Computed values

CrB-type YGe
functional: SevenNet-l3i5 (machine-learned potential)
E_f: -0.91 eV atom⁻¹

Li2MgMn3O8 [R-3m]
functional: GGA-PBE
E_f: -2.01 eV atom⁻¹

tetragonal Na₂Au [I4/mcm]
functional: r²SCAN+D3(BJ)
remark: doubtful: it includes the strain energy of another functional's geometry
E_f: -0.28 eV atom⁻¹

rhombohedral Sc₄Sb₃AsSe₈Te₄ [R3m]
functional: PBE+D3(BJ)
calculated energy band gap: 0.42 eV

cubic SrSnO₃
functional: rigid-ion Morse (force field)
Voigt–Reuss–Hill shear modulus: 92.96 GPa
VRH Young's modulus: 232.5 GPa
elastic tensor component C11: 288.4 GPa
elastic tensor component C12: 88.64 GPa
elastic tensor component C44: 88.63 GPa
Poisson's ratio (Hill): 0.250

tetragonal GeSc₂Te₄ [I-4m2]
functional: GGA-PBEsol
lattice parameter a: 5.816 Å
c lattice constant: 11.51 Å
density: 5.741 g/cc
average nearest-neighbour interatomic distance: 2.879 Å
minimum nearest-neighbour distance: 2.848 Å

hexagonal MgBC(11-20) [P-6m2], film thickness 8.5 Å
functional: GGA-PBEsol
density of electronic states g(E) within roughly 0.2 eV on either side of the Fermi level: 0.254 states/eV per atom

trigonal NbVC(11-20) [P3m1], film thickness 4.5 Å
functional: GGA-PBEsol
γ_surf: 3.33 J m⁻²